Simulation summary

In7CdP4As3Sb in P1, short dopant–dopant distance
functional: DFT-PBEsol
remark: doubtful: the cells may differ in a second way, such as a distortion that only some of them made, so their differences needn't come from the stated change
pair interaction energy (negative = attractive): 0.302 eV